Simulation summary

Within PBEsol, D019 Mn$_{3}$Ge (under biaxial strain of +2.4% in the (0001) plane, other dimensions fixed) is found to have a calculated E$_{g}$ of 0.00 eV. Experimentally, unstrained Mn3Ge (phase not stated) has a band gap of 0 eV (a metal, no gap).